With r²SCAN+rVV10, we obtain for ordered Rb0.375K0.625Cl (space group R-3m) a mean Bader basin volume (Rb) of 28.2 Å³, a mean Bader basin volume (K) of 21.7 Å³ and a mean Bader basin volume (Cl) of 39.6 Å³.
With r²SCAN, we obtain for Sc3SbSe2 (space group C2/c) a mean Bader basin volume (Sc) of 11.8 Å³, a mean Bader basin volume (Sb) of 36.3 Å³ and a mean Bader basin volume (Se) of 30.2 Å³.